initially bare Si0.5Ge0.5(100), with buckled dimers (p(2×2)), after adsorbing 3.3 F per nm² (1.23 nm² cell) was studied in r2SCAN+rVV10 (remark: from a provisional projection; one random arrangement of the alloy), where its avg. ICOHP of intact Si–Ge/Si–Si back bonds, before modification, surface Si binding 1 added F equals -5.56 eV and its average ICOHP of intact back bonds to Ge and Si after modification, for surface Si bonded to 1 added F equals -5.23 eV.